DFT results

Compound; Symmetry; Case; Theory; Remark; Result
hexagonal lanthanum sesquioxide; P-3m1, No. 164; pair made of an O vacancy defect and La-site Y (VO–YLa), in its lowest form at each charge; HSE06; "its two charges lie on unlike sites or axes; not checked against measurements"; "double donor level (2+/+) above E_v 3.93 eV; pressure coefficient of ε(+2/+1) − E_V 1 meV/GPa; pressure dependence of the (+2/+1) level depth below E_C, d(E_C − E_T)/dP 4 meV/GPa"
Si₂H₆ adsorbed on Cl-terminated Si(111), with one Cl on each top Si atom; -; coverage 0.87 per nm², intact; HSE06-D3//r²SCAN+rVV10; "not checked against measurements; at best metastable, as a reacted form is lower in r2SCAN+rVV10"; adsorption energy, defined as E(adsorbate/surface) − E(surface) − E(free adsorbate) -0.28 eV
(101) surface of α-cristobalite SiO₂ bearing 2.4 trimethylsiloxy and 2.4 OH groups per square nanometer; -; "C atom (in a molecule with no bond to the surface; bonded to H and 2 C; one of 5 alike) of intact adsorbed aniline, coverage 0.61 per nm²"; PBEsol ΔSCF on r²SCAN+rVV10 geometries; "not checked against measurements; one of several forms of this termination"; ΔE_B C 1s vs. gas-phase aniline C bonded to H and 2 C, mean over 5 such atoms -0.84 eV
amorphous In-Ga-Zn oxide (In:Ga:Zn = 5:1:6); -; "Zn atom (bonded to 4 O; 2.70 Å from the defect) at an O vacancy holding two H (charge 0; as two H on metals; the missing O was bonded to 1 In and 2 Zn; nearest metals Zn at 1.9 Å, In at 2.1 Å, Zn at 2.1 Å, Zn at 2.8 Å and Zn at 3.0 Å)"; HSE06 on r²SCAN geometries; "such values missed their lab check; a learned potential made the glass; includes a lasting rearrangement of the glass"; QCC C_Q for Zn-67 33.2 MHz
GaAs:Sn (F-43m, N_Sn = 6.9×10²⁰ cm⁻³, 3.12% of As sites); -; periodic array of neutral dopants, at the undoped r2SCAN lattice, no spin-orbit coupling; r2SCAN; the same calculation in HSE06 missed its lab check; theoretical E_g(doped) − E_g(undoped), taken between host-like band edges -0.152 eV
perovskite-phase SrTiO₃ with Ca occupying 2 of the Sr sites and Zr occupying 2 of the Ti sites in 8 formula units; -; one quasi-random cell, stress-free, space group P1; HSE06 on r²SCAN+rVV10 geometries; not checked against measurements; theoretical band-gap energy 3.99 eV
atomic I adsorbed on Al-terminated γ-TiAl(110) precovered with 7.3 I per nm²; -; 1.37 nm² cell; rev-vdW-DF2; "the surface itself rearranges; the layer has a lower arrangement that the search missed; the search may have missed a lower arrangement of the layer; may include a further rebuilding of the surface"; "nearest-neighbour I_ads–Al_surf distance 2.74 angstrom; nearest-neighbour I_ads–Ti_surf distance 3.13 angstrom"
unmodified tantalum (110); -; ordered monolayer of the thiol C18H38S (R-SH → RS* + ½ H2, R = octadecyl), 4.35 molecules per nm², 1 per cell; r²SCAN+rVV10 on rev-vdW-DF2 geometries; "this kind of calculation missed its lab check; such changes were mostly too negative"; ΔWF upon coating -2.59 eV
hydrolysis of the Si–N bond in the silicon nitride cluster model Si(NH₂)₃-NH₂ by water in aqueous solution; -; 2 further explicit waters, in pure water, associative path; B3LYP-D4/C-PCM; "this method missed its lab check; ωB97M-V's Si-N barriers are far below those from measured etch rates"; Gibbs free energy rise ΔG (25 °C, between the two barrier-defining points of ωB97M-V) 79.7 kJ/mol
bixbyite diindium trioxide; -; pair made of O-site N and In-site Ge (NO–GeIn), in its lowest form at each charge; DD-r²SCAN; not checked against measurements; "V_rel (q = 0) -8.8 Å3; lower bound over defect orientations of the formation energy change per unit tensile biaxial strain in the (001) plane, defect charge 0 99 meV/%; max. slope of formation energy vs. (001) biaxial tensile strain across orientational variants of the defect, charge 0 105 meV/%; rate of change of the formation energy with uniaxial-stress tensile strain along [110], q = 0, lowest value over orientations 17 meV/%; strain derivative of the defect formation energy for uniaxial stress along [110] (tensile strain positive), charge state 0, maximum over defect orientations 51 meV/%"
wurtzite aluminium nitride; P6₃mc, No. 186; pair made of Al-site Mg and Al-site Mg (MgAl–MgAl), charge 0, spin 1, about Cs symmetry, nucleus: N with 3 Al at 1.91 Å and 1 Mg at 2.29 Å, 3.2 Å from the atom with the most spin; HSE06; -; "isotropic hyperfine parameter A_iso of ¹⁴N 8.42 MHz; nitrogen-14 anisotropic hyperfine parameter (A∥ − a)/2 15.5 MHz; e²Qq/h (¹⁴N) 5.17 MHz; η_Q 0.02; atomic spin population (Voronoi partitioning) 0.666 electrons; N_s↑ − N_s↓ in the atom's PAW sphere 0.015 electrons"
atomic B on the Si/Ti-terminated C54-TiSi2(131) surface; -; axes a < b < c, 1.4 B atoms/nm², most stable site; r²SCAN+rVV10 on rescaled rev-vdW-DF2 geometries; the same calculation in rev-vdW-DF2 missed its lab check on pure metals; adsorption energy for BH₃(g) + * → B* + 3/2 H₂(g) (negative if exothermic) -0.80 eV
Cu substituting for Si at the (111) twin boundary in MnP-type NiSi; -; one solute atom per 1.14 nm²; r2SCAN; not checked against measurements; energy change on moving the solute from a substitutional site in bulk NiSi to the most stable segregation site 0.08 eV
clean Si(111)-(2×2) adatom reconstruction; -; neutral Pb atom on Si's site, 1.54 nm² cell; rev-vdW-DF2//r²SCAN+rVV10; r2SCAN+rVV10 missed its lab check; "segregation energy from layer 6 to the adatom position, negative if favored -1.99 eV; segregation energy from layer 6 to an outermost-layer site under an adatom, negative if favored -0.99 eV; layer-6-to-top-layer threefold-site segregation energy, negative if favourable -1.36 eV; E_seg (layer 6 → layer 2), negative if favorable -0.57 eV; subsurface segregation energy from layer 6 to layer 3, negative if favored -0.27 eV"
amorphous Si₃N₄ surface terminated with 4.3 NH₂ and 4.3 NH per nm²; -; etch step (*N)2(*NH)SiF + HF(g) + NH3(g) → (*N)(*NH)SiF2 + *NH + NH3(g) (HF breaking the Si-N back bond (to *N), with NH3 as the proton's relay), at the Si that starts bonded to F at 1.61, N at 1.70, N at 1.78 and N at 1.82 Å, whose 1.78 Å bond breaks, 1.16 nm² cell; r²SCAN+rVV10; "not checked against measurements; a better way to the gas may need less; its edge-sharing tetrahedra may be unusually reactive; one patch of a glass that a learned potential made; one site of one small amorphous model; other bonds change too; the surface is metastable, as it has a lower form"; desorption energy of the gas-phase product 0.26 eV
reaction Hf(MeCp)2(NH2)* → Hf(MeCp)2* + NH2* on Hf/N-terminated HfN(100); -; -; harmonic transition-state theory on r²SCAN+rVV10//rev-vdW-DF2; the same calculation in rev-vdW-DF2 missed its lab check on barriers; "decadic logarithm of the forward rate coefficient in s⁻¹ at 200 °C 3.2; decadic logarithm of the forward rate coefficient in s⁻¹ at 300 °C 5.1; decadic logarithm of the forward rate coefficient in s⁻¹ at 400 °C 6.4; log10 of the site-normalized backward rate constant in s⁻¹ at unit coverages, 300 °C 8.0"
isolated Co adatom on strained Mo(110) (in-plane ε_xx = ε_yy = −3%); -; -; r²SCAN+rVV10; "not checked against measurements; functionals disagree on its spin"; ΔE_hop, easy direction 0.364 eV
Ge(100)-(2×1), with one SH and one H on each dimer, and every SH on the same side of the row; -; "band of the S-H stretch of SH bonded to Ge (mixed with the S-H stretch of weakly hydrogen-bonded SH bonded to Ge; 2 modes per cell) at the reacting site before the step S-H* + Hf(NMe2)4 → S-Hf(NMe2)3* + HNMe2, 1.3 nm² cell"; r²SCAN+rVV10; rough for a hydrogen-bonded group; Morse-estimated fundamental ν_01 2516 cm-1
wurtzite zinc monoxide; P6₃mc, No. 186; pair made of Zn-site Na and Zn-site Ag (NaZn–AgZn), charge -1, spin 1/2, about Cs symmetry, nucleus: O with 3 Zn at 1.93 to 1.97 Å and 1 Ag at 2.12 Å, 2.12 Å from the atom with the most spin; HSE06; sensitive to the k-mesh; net p-electron spin within the atom's projector augmented-wave sphere 0.059 electrons
3C-SiC; F-43m; Au on Si's site, 3C polytype, charge -2, spin 1/2, about Cs symmetry, nucleus: Au with 4 C at 2.14 to 2.15 Å, part of the defect, 2.14 Å from the atom with the most spin; r²SCAN on HSE06 geometries; "transition-metal guests' couplings missed their lab check; the orbital term is left out, and may be large"; "¹⁹⁷Au Fermi contact term a_iso -59.1 MHz; b(¹⁹⁷Au) (A_∥ = A_iso + 2b) 19.3 MHz"
CHCHC adsorbed at 15.3 Si nm⁻² precoverage on the Ni-terminated δ-Ni₂Si(100) surface (axes b<a<c); -; 1.05 nm² cell; rev-vdW-DF2; -; "q_ads (Bader) -2.50 e; Δφ on adsorption -0.30 eV; harmonic ν_max of the adsorbate 2992 cm-1"
Mg (elemental magnesium); P6₃/mmc, No. 194; (11-20) facet, 15.9 Å slab, with a stepped cut in a cell of 5.14 × 10.99 Å, for the outermost Mg atom; r2SCAN; -; closest Mg–Mg separation 3.074 angstrom
amorphous In-Ga-Zn oxide (In:Ga:Zn = 4:1:1); -; Ga atom (bonded to 4 O at 1.84 to 1.90 Å), defect-free, quenched sample 6; HSE06 on r²SCAN geometries; "such values missed their lab check; a learned potential made the glass"; ⁷¹Ga NMR quadrupolar coupling parameter C_Q 18.4 MHz
the reaction CO2* → CO* + O* on Rh(211) precovered with 7.5 O per nm²; -; 1.07 nm² cell; RPBE//rev-vdW-DF2; not checked against measurements; reaction energy for separately adsorbed reactants and products 0.89 eV